Simulation summary

crystal	system	theory	remark	result
Rh(hfac)(CO)2 adsorbed on Rh(111) precovered with 15.9 Zn per nm²	1.57 nm² cell, hfac: hexafluoroacetylacetonate	RPBE//rev-vdW-DF2	the same calculation in rev-vdW-DF2 missed its lab check on clean surfaces	ΔE_ads (negative for stable adsorption) 1.28 eV; adsorption energy difference from the bare surface (positive if weaker) 1.69 eV
tin cluster containing 4 atoms, supported on iridium(111)	unreacted on the surface	r2SCAN+rVV10	this method missed its lab check	energy difference between heaped or upright and flat-lying structures (former minus latter) 2.08 eV